Computed values

Q: What does r2SCAN give for Ba2 Hf1 O12 Sr2 Zr3 [#6]?
A: The enthalpy of formation is -3.60 eV per atom.

Task: estimate the r2SCAN result for Ge4 Re12 Tc12 Zr1 [#217].
Answer: enthalpy of formation -0.01 eV per atom

Task: estimate the r2SCAN result for K1 Si2 [#164].
Answer: enthalpy of formation -0.01 eV per atom

Q: What does r2SCAN give for Au5Ir3Te6 [Cmcm]?
A: The enthalpy of formation is -0.08 eV per atom.

Task: estimate the r2SCAN+rVV10 result for As1 Ce1 N1 Zn1 [#129].
Answer: enthalpy of formation -1.17 eV per atom

Task: estimate the r2SCAN+rVV10 result for Lu4 O12 Zr3 [#2].
Answer: enthalpy of formation -3.88 eV per atom

Q: What does r2SCAN+rVV10 give for H6 Na8 O8 [#2]?
A: The enthalpy of formation is -1.40 eV per atom.

Task: estimate the r2SCAN result for Mg5 O9 Zn4 [#12].
Answer: enthalpy of formation -2.33 eV per atom

Task: estimate the r2SCAN result for ZnAl2SnAs4 [I-4].
Answer: enthalpy of formation -0.44 eV per atom

Task: estimate the r2SCAN+rVV10 result for InHf2GeTe2 [P-4m2].
Answer: enthalpy of formation -0.66 eV per atom

Task: estimate the r2SCAN+rVV10 result for Cs1 Pa6 Te2 [#139].
Answer: enthalpy of formation -0.42 eV per atom

Q: What does r2SCAN give for Pd1 Zn1 Zr1 [#194]?
A: The enthalpy of formation is -0.60 eV per atom.

Q: What does r2SCAN give for Al1 Lu2 Ru1 [#225]?
A: The enthalpy of formation is -0.45 eV per atom.

Task: estimate the r2SCAN result for Al1 B3 O9 Sr3 [#148].
Answer: enthalpy of formation -3.08 eV per atom

Q: What does r2SCAN+rVV10 give for Ca1 Sc2 Te4 [#10]?
A: The enthalpy of formation is -1.56 eV per atom.

Q: What does r2SCAN give for MnScHf2N4 [P4/mmm]?
A: The enthalpy of formation is -1.72 eV per atom.

Task: estimate the r2SCAN+rVV10 result for Ba2 La2 O5 [#164].
Answer: enthalpy of formation -3.19 eV per atom

Q: What does r2SCAN give for Cu3 Pr3 Sb4 [#220]?
A: The enthalpy of formation is -0.89 eV per atom.

Task: estimate the r2SCAN+U result for B1 Ni1 O3 [#148].
Answer: enthalpy of formation -1.77 eV per atom

Task: estimate the vdW-DF-cx result for TiNiAu [P4/nmm].
Answer: enthalpy of formation -0.48 eV per atom

Q: What does r2SCAN give for Ca15OsO16 [Cmcm]?
A: The enthalpy of formation is -2.99 eV per atom.

Q: What does r2SCAN+rVV10 give for Ca1 O2 Y1 [#123]?
A: The enthalpy of formation is -3.16 eV per atom.

Task: estimate the r2SCAN result for WMnCo2 [Fm-3m].
Answer: enthalpy of formation -0.07 eV per atom

Q: What does r2SCAN+rVV10 give for AlSiCN [P3m1]?
A: The enthalpy of formation is -0.96 eV per atom.